Simulation summary

With GGA-PBE, we obtain for the (110) surface of B2 NiMn in Pm-3m (4.1 Å film) a density of states N(E) averaged over approximately E_F ± 0.2 eV of 0.620 states/eV per atom, a spin polarisation near the Fermi level of -28.01 % and a highest spin moment of any atom of 3.592 Bohr magnetons.